Simulation summary

1. PbZn7O8 (P3m1): r2SCAN volume 12.8 Å³/atom
2. tetragonal NbRhAl5 (P4/mmm): SOGGA volume 15.9 Å³/atom